Calculated properties

## tetragonal Zr2Pt2GaBi (I-42d), biaxially strained by +2% in the (110) plane, cell otherwise fixed
DFT-PBEsol results
hole mass (harmonic mean over directions): 0.442 m_e
energy relative to the unstrained cell: 15.58 meV/atom
mean in-plane stress, positive in tension: 5.669 GPa

## orthorhombic BaSr3Ti4O12 (Amm2)
optB86b-vdW results
remark: doubtful
hole mass (harmonic mean over directions): 1.191 m_e

## trigonal PbCo2F6 (P-31m)
WC results
remark: doubtful: the gap is so narrow that the bands may be inverted
hole mass (harmonic mean over directions): 4.008 m_e

## scheelite-type SrMoO4, at 12 GPa
DFT-PBEsol results
remark: doubtful
hole mass (harmonic mean over directions): 2.225 m_e